Computed values

## hexagonal elpasolite Cs2NaGaF6
DFT (r2SCAN) results
conduction-band effective mass parallel to the ab plane: 0.51 m₀
c-axis electron effective mass: 0.50 m₀

## yttrium dititanate (#36)
DFT (r2SCAN) results
m_e*[100]: 1.1 m₀
electron effective mass m_e* along the b direction: 23 m₀
c-axis electron effective mass: 38 m₀

## Ba6ZnCo5Si6O24 (#1)
r2SCAN+U results
effective electron mass at 2° to the a* axis: 0.56 m₀
effective mass of electrons at an angle of 15° to the normal of the ab plane: 0.59 m₀
electron effective mass at 15° from the b axis: 0.61 m₀

## HoAgSe2 (I41md)
DFT (r2SCAN) results
conduction-band effective mass parallel to the ab plane: 0.29 m₀
c-axis electron effective mass: 0.16 m₀

## C11H9CeN2O7 (P-1)
r2SCAN+rVV10 results
effective mass of electrons at an angle of 10° to the normal of the ab plane: 5.2 m₀
electron effective mass along a direction 9° from [100]: 11 m₀

## Ca2CeHfP4 (P2/m)
DFT (r2SCAN) results
electron effective mass m_e* along the b direction: 0.21 m₀
m_e* at 4° from [101]: 0.28 m₀
m_e* at 5° from [10−1]: 1.1 m₀

## FrVS3 (francium vanadium sulfide) (#2)
r2SCAN+rVV10 results
electron effective mass along a direction 2° from [100]: 2.4 m₀
electron effective mass at 17° from the b axis: 16 m₀
effective mass of electrons at an angle of 3° to the normal of the ab plane: 46 m₀

## Li2CdUS4 (P2/m)
DFT (r2SCAN) results
electron effective mass m_e* along the b direction: 2.9 m₀
effective mass of electrons at an angle of 2° to the crystallographic c axis: 3.1 m₀
effective electron mass at 2° to the a* axis: 22 m₀

## Pt(NH3)4Cl2·4NH3 (#14)
r2SCAN+rVV10 results
effective mass of electrons at an angle of 7° to the normal of the ab plane: 0.50 m₀
electron effective mass m_e* along the b direction: 0.56 m₀
electron effective mass along a direction 7° from [100]: 0.60 m₀

## BaCaMo2O8 (barium calcium molybdenum oxide) (#119)
DFT (r2SCAN) results
conduction-band effective mass parallel to the ab plane: 1.3 m₀
c-axis electron effective mass: 1.2 m₀

## dicesium neptunate (#139)
DFT (r2SCAN) results
conduction-band effective mass parallel to the ab plane: 1.5 m₀

## Li5NiF8 (lithium nickel fluoride) (#65)
r2SCAN+U results
c-axis electron effective mass: 2.8 m₀
m_e*[100]: 3.6 m₀

## YCr2S4 (yttrium chromium sulfide) (#74)
DFT (r2SCAN) results
c-axis electron effective mass: 0.71 m₀
electron effective mass m_e* along the b direction: 0.94 m₀
m_e*[100]: 1.2 m₀

## Na2AgCuF8 (sodium silver copper fluoride) (#2)
DFT (r2SCAN) results
m_e* at 3° from [1−10]: 1.6 m₀
m_e* at 3° from [11−1]: 5.7 m₀

## AgPdGaF6 (silver palladium gallium fluoride) (#102)
DFT (r2SCAN) results
c-axis electron effective mass: 32 m₀

## Rb2Yb2SbP (#99)
r2SCAN+rVV10 results
conduction-band effective mass parallel to the ab plane: 1.4 m₀
c-axis electron effective mass: 0.49 m₀

## La5CuS8 (lanthanum copper sulfide) (#82)
DFT (r2SCAN) results
conduction-band effective mass parallel to the ab plane: 0.73 m₀
c-axis electron effective mass: 2.0 m₀

## RbTl2TaCl8 (P2/m)
r2SCAN+rVV10 results
m_e* at 6° from [101]: 1.3 m₀
m_e* at 7° from [10−1]: 2.3 m₀
electron effective mass m_e* along the b direction: 11 m₀

## tetracarbonyldichloroosmium(II) (#136)
r2SCAN+rVV10 results
conduction-band effective mass parallel to the ab plane: 3.9 m₀

## C4H12Cl4Se2Te (P21/c)
r2SCAN+rVV10 results
electron effective mass m_e* along the b direction: 0.74 m₀
effective electron mass at 16° to the a* axis: 0.83 m₀
effective mass of electrons at an angle of 16° to the crystallographic c axis: 28 m₀

## Li2MnTiO4 (lithium manganese titanium oxide) (#119)
r2SCAN+U results
conduction-band effective mass parallel to the ab plane: 0.63 m₀

## CsAlTiO4 (cesium aluminum titanium oxide) (#44)
DFT (r2SCAN) results
m_e*[100]: 15 m₀
electron effective mass m_e* along the b direction: 34 m₀
c-axis electron effective mass: 43 m₀

## C12H14Cl2N2O2 (C2/c)
r2SCAN+rVV10 results
effective mass of electrons at an angle of 8° to the normal of the ab plane: 1.7 m₀
electron effective mass along a direction 8° from [100]: 2.4 m₀
electron effective mass m_e* along the b direction: 9.0 m₀

## CdZn3O4 (cadmium zinc oxide) (#31)
DFT (r2SCAN) results
m_e*[100]: 0.16 m₀
electron effective mass m_e* along the b direction: 0.17 m₀
c-axis electron effective mass: 0.17 m₀